{"formula": "Ge₄SeTeS₂", "sg": "Pm, monoclinic", "xc": "DFT (PBEsol)", "energy of mixing from Ge4SeTe3 and Ge4SeS3 in the Pm structure [meV/atom]": 28.74}